{"compound": "gas-phase ligand-exchange reaction MoO2Br2 + AlCl3 → MoO2BrCl + AlBrCl2", "method": "PW6B95-D3(BJ)//ωB97X-D3(BJ)", "remark": "not checked against measurements", "ΔH_rxn at 298 K [kJ/mol]": 6.8}
{"compound": "bimolecular oxidative-addition reaction between RhCl(PF3)2(g) and H2(g) producing RhH2Cl(PF3)2(g)", "method": "CCSD(T)//ωB97X-D3(BJ)", "remark": "the same calculation in ωB97M-V missed its lab check on transition metals' reaction enthalpies", "ΔH_rxn at 298 K [kJ/mol]": -39.5}
{"compound": "the gas-phase reaction Al(CH3CH(CH2)CH3)2(MeCp) → AlH(CH3CH(CH2)CH3)(MeCp) + CH3C(CH2)CH3", "method": "r2SCAN+rVV10//PBE0-D3(BJ)", "remark": "the same calculation in ωB97M-V missed its lab check", "enthalpy of reaction at 298 K [kJ/mol]": 102.0}
{"compound": "gas-phase reaction SiH3(NiPr2) → SiH3(NHiPr) + propene", "method": "PBE0-D3(BJ)", "remark": "not checked against measurements", "enthalpy of reaction at 298 K [kJ/mol]": 71.2, "entropy of reaction at 298 K and 1 bar [J/(mol K)]": 190}
{"compound": "gas-phase reaction MoCl5 + HOSiH2OSiH2OH → Mo(OSiH2OSiH2OH)Cl4 + HCl", "system": "second reactant: a molecular model of a pair of neighbouring silanols; surface modeled: silica", "method": "PBE0-D3(BJ)//ωB97X-D3(BJ)", "remark": "not checked against measurements; the new group bends back onto the metal, which a surface may not allow", "ΔH_rxn at 298 K [kJ/mol]": -59.3}
{"compound": "gas-phase reaction SiMe2(NMe2)2 + NH3 → SiMe2(NH2)(NMe2) + HNMe2", "method": "PBE0-D3(BJ)", "remark": "not checked against measurements", "enthalpy of reaction at 298 K [kJ/mol]": 4.3, "entropy of reaction at 298 K and 1 bar [J/(mol K)]": 31}
{"compound": "the gas-phase reaction ZnHMe → Zn + CH4", "method": "ωB97M-V//PBE0-D3(BJ)", "remark": "not checked against measurements", "enthalpy of reaction at 298 K [kJ/mol]": -34.9, "ΔG (298 K, 1 bar) [kJ/mol]": -63, "ΔG (500 K, 1 bar) [kJ/mol]": -82, "ΔG (700 K, 1 bar) [kJ/mol]": -100}
{"compound": "bimolecular oxidative-addition reaction between RhCl(CO)(g) and HI(g) producing RhHClI(CO)(g)", "method": "r2SCAN-D4//ωB97X-D3(BJ)", "remark": "the same calculation in ωB97M-V missed its lab check on transition metals' reaction enthalpies", "ΔH_rxn at 298 K [kJ/mol]": -173.8}
{"compound": "gas-phase reaction ZnCl2 → ZnCl + Cl", "method": "RPBE//PBE0-D3(BJ)", "enthalpy of reaction at 298 K [kJ/mol]": 394.7}
{"compound": "protonolysis reaction AlF3(g) + H2O2(g) → Al(OOH)F2(g) + HF(g)", "method": "PW6B95-D3(BJ)//ωB97X-D3(BJ)", "ΔH_rxn at 298 K [kJ/mol]": 23.8}
{"compound": "gas-phase reaction HfMe4 + H2O → HfMe3(OH) + CH4", "method": "ωB97M(2)//PBE0-D3(BJ)", "remark": "not checked against measurements", "enthalpy of reaction at 298 K [kJ/mol]": -192.5}
{"compound": "gas-phase reaction CoCp(C2H4)2 + NH3 → Co(NH2)(C2H4)2 + CpH", "method": "ωB97M(2)//PBE0-D3(BJ)", "remark": "not checked against measurements; far from the other functionals", "enthalpy of reaction at 298 K [kJ/mol]": 306.5}
{"compound": "the gas-phase reaction Ga(NEtMe)3 → GaH(NEtMe)2 + MeN=CHMe", "method": "r2SCAN-D4//PBE0-D3(BJ)", "remark": "not checked against measurements", "enthalpy of reaction at 298 K [kJ/mol]": 85.3}
{"compound": "gas-phase reaction Si(NEt2)4 + NH3 → Si(NH2)(NEt2)3 + HNEt2", "method": "ωB97M-V//PBE0-D3(BJ)", "remark": "not checked against measurements", "enthalpy of reaction at 298 K [kJ/mol]": 6.4, "ΔG (298 K, 1 bar) [kJ/mol]": -15, "ΔG (500 K, 1 bar) [kJ/mol]": -29, "ΔG (700 K, 1 bar) [kJ/mol]": -42}
{"compound": "gas-phase reaction InH2(iBu) → InH + isobutane", "method": "ωB97M(2)//PBE0-D3(BJ)", "remark": "not checked against measurements", "enthalpy of reaction at 298 K [kJ/mol]": -23.8}
{"compound": "gas-phase reaction Al(CH3CH(CH2)CH3)2(dmap) → Al(CH3CH(CH2)CH3)(dmap) + CH3CH(CH2)CH3", "system": "dmap: 1-dimethylamino-2-propoxide", "method": "PBE0-D3(BJ)", "remark": "not checked against measurements", "enthalpy of reaction at 298 K [kJ/mol]": 329.5, "entropy of reaction at 298 K and 1 bar [J/(mol K)]": 213}